First-principles data

1. Li<sub>2</sub>SrSiS<sub>4</sub> (I-42m, tetragonal): r2SCAN volume 20.5 Å3/atom
2. PrLuTe3 (Cmcm): PBE (remark: 4f moments left out) net spin moment 0.00 μ_B/atom